First-principles data

formula, symmetry, system, theory, ΔEf [eV]
NaYPd10, #191, "V_Pd^{0} center (8-fold site), 36-atom simulation cell, with respect to the elemental phases", PET-OMAD-S (machine-learned potential), 1.37
aluminium nitride, -, "N_Al^{0} center, 36-site supercell, μ_Al at the Al-rich limit", DFT-LDA, 13.02